Simulation summary

According to r²SCAN, of the electrons alone, at long wavelengths, BeMg4Si10O25 (Ccc2, no. 37) has a n_max − n_min of 0.016 and an index of refraction of 1.505.
According to r²SCANh, of the electrons alone, at long wavelengths, La2N4F2 (C2/m, no. 12) has a n_max − n_min of 0.382 and an index of refraction of 1.863.
At the HSE06, of the electrons alone, at long wavelengths level, Pb4BaO5 (P4/n, no. 85) shows a n_max − n_min of 0.115 and an index of refraction of 2.124.
At the r²SCAN, of the electrons alone, at long wavelengths level, MoWS4 (P-6m2, no. 187) shows a n_max − n_min of 1.372 and an index of refraction of 3.345.
At the r²SCAN, of the electrons alone, at long wavelengths level, CuIn2AlO5 (P-6m2) shows a n_max − n_min of 0.153 and an index of refraction of 2.068.
According to r²SCAN, of the electrons alone, at long wavelengths, Ti2GaCuO6 (C2/m, no. 12) has a n_max − n_min of 0.547 and an index of refraction of 2.229.
According to r²SCAN, of the electrons alone, at long wavelengths, Te2SO7 (Pmn21, no. 31) has a n_max − n_min of 0.027 and an index of refraction of 1.950.
At the r²SCANh, of the electrons alone, at long wavelengths level, ZnWO4 (C2/m) shows a n_max − n_min of 0.263 and an index of refraction of 2.063. When ZnWO4 (P2/c) is measured, the refractive index is 2.19 (single crystal, at 633 nm).
At the r²SCAN, of the electrons alone, at long wavelengths level, InBi2AgS5 (C2/m, no. 12) shows a n_max − n_min of 0.337 and an index of refraction of 3.279.
At the r²SCAN, of the electrons alone, at long wavelengths level, silicon(IV) oxide (I-42d, no. 122) shows a n_max − n_min of 0.032 and an index of refraction of 1.486. Experiment gives SiO2 (quartz, P3121) a size of the birefringence of 0.009 (approximate value) and a refractive index of 1.553 (at 589.3 nm, 293 K).
At the HSE06, on the structure from r²SCAN+U, of the electrons alone, at long wavelengths level, Mn4Sr3BaO12 (P-6m2, no. 187) shows a n_max − n_min of 0.304 and an index of refraction of 2.314.
According to r²SCAN+U, of the electrons alone, at long wavelengths, V2W2O11 (R-3m) has a n_max − n_min of 0.205 and an index of refraction of 2.327.
According to r²SCAN, of the electrons alone, at long wavelengths, NaBa4Be2Zr2B6O18Cl3 (P42nm) has a n_max − n_min of 0.021 and an index of refraction of 1.716.
At the r²SCANh, of the electrons alone, at long wavelengths level, SnZn2S4 (I-4, no. 82) shows a n_max − n_min of 0.005 and an index of refraction of 2.320.
At the HSE06, of the electrons alone, at long wavelengths level, Ti4La2PbO12 (I4/mmm, no. 139) shows a n_max − n_min of 0.017 and an index of refraction of 2.367.
According to r²SCAN+U, of the electrons alone, at long wavelengths, WMoO6 (R-3) has a n_max − n_min of 0.077 and an index of refraction of 2.980.